Calculated properties

CoCu3Au4In4 (P2/m); vdW-DF-cx (remark: doubtful: it includes the strain energy of another functional's geometry); enthalpy of mixing ΔH_mix from the Imma end members CuAuIn and CoAuIn: -14.37 meV per atom
LiCuAl2Se4 (I-4), neutral Al-on-Cu antisite, 64-atom cell, from the pure elements; rev-vdW-DF2 (remark: doubtful: it includes the strain energy of another functional's geometry); defect formation enthalpy ΔHf: 2.06 eV
HfNbCoSi2 (010) (No. 12), 3.8 Å thick film; r2SCAN; work function: 4.46 eV
MnPt2Zn8 (010) (No. 71), 10.5 Å thick film; r2SCAN (remark: not the ground state); magnetic moment: 0.35 μB per atom
NbW3Se4Te4 (No. 6), neutral missing Te atom (site 2 of 4), 24-atom cell, μi = μi(pure element); rVV10; defect formation enthalpy ΔHf: 2.49 eV
Sn5S8Se2 (No. 164); r²SCAN+D3(BJ); lattice constant a: 3.692 angstrom; c-axis lattice parameter: 30.04 angstrom
pyroxene-type BiGaO3 (001), 19.8 Å thick film; PBEsol; E_vac − E_VBM: 4.89 eV
CsVI3 (10-10) (No. 194), 13.8 Å thick film; r2SCAN (remark: not the ground state); EA: 2.24 eV
Ca4CoNiO6 (C2/m); HSE06; magnetic moment: 0.08 μB per atom
YPt2Ge (No. 194); HSE06; electronic DOS in a window of about ±0.4 eV centered on the Fermi energy: 0.283 states/eV per atom
Cd2Hg2STe3 (R3m), (11-20) surface, 11.2 Å film; LDA (remark: doubtful: it includes the strain energy of another functional's geometry); E_surf: 0.26 J/m²
Sr2PdIn2Sn4 (I4/mmm), (101) surface, 22.7 Å film; PBEsol; E_surf: 0.59 J/m²
Mg2ScZn (110) (No. 99), 13.3 Å thick film; HSEsol; electronic DOS in a window of about ±0.2 eV centered on the Fermi energy: 0.490 states/eV per atom
Y2PdPtGa4Al8 (No. 139); MACE-MPA-0 (machine-learned potential); volume: 18.5 Å³/atom
CaCo2P2 (100) (No. 129), 7.7 Å thick film; LDA; electronic DOS in a window of about ±0.2 eV centered on the Fermi energy: 0.805 states/eV per atom
Ti6AuAs2 (No. 157), neutral Ti antisite on the As site, supercell size: 27 atoms; r²SCAN-L; electronic DOS in a window of about ±0.4 eV centered on the Fermi energy: 0.965 states/eV per atom
ScVSb, (001)-oriented slab, thickness ≈ 13 Å, indices referred to the ordered cell; AM05; work function: 3.35 eV
chalcopyrite CuGaSe2 (I-42d), (110) surface, 5.9 Å film; r2SCAN; average nearest-neighbor distance: 2.362 angstrom; film thickness t from the outermost nuclear positions: 4.580 angstrom; shortest interatomic distance d_min: 2.324 angstrom
Mg3La2Zn3 (11-20) (No. 160), 10.0 Å thick film; r2SCAN; average nearest-neighbor distance: 2.982 angstrom; film thickness t from the outermost nuclear positions: 9.475 angstrom; shortest interatomic distance d_min: 2.914 angstrom
ζ-Fe2N-type ditungsten carbide, Mo dopant on a W site, 1 of 16 replaced; SevenNet-0 (machine-learned potential); ΔE_sub: -0.15 eV
LaCrCl3F3 (Fmm2); r2SCAN; maximum spin magnetic moment on a single atom: 2.536 μ_B
In2GaAl2As5 (No. 5); SevenNet-0 (machine-learned potential); lowest Γ-point phonon frequency excluding acoustic modes (imaginary reported as negative): 72.60 cm-1
W2TiMoTe8 (No. 25), neutral missing W atom (site 1 of 2), supercell size: 24 atoms; HSE06; electronic DOS in a window of about ±0.4 eV centered on the Fermi energy: 0.430 states/eV per atom
La2TiIr3Si4 (No. 21), As dopant on a Si site (site 2 of 3), 1 of 12 replaced; HSE06; ΔE_sub: 0.30 eV